Simulation summary

crystal  method  remark  splitting ΔE to the next level [meV]
Si with 1.5×10¹³ cm⁻³ Ga at +0.42% strain  VASP (PBEsol)  the next with an even envelope  28.3
Mg-doped GaP (1×10¹⁴ cm⁻³) under +0.6% strain  effective-mass theory with HSE06 parameters and dopant level  the next with an even envelope  32.6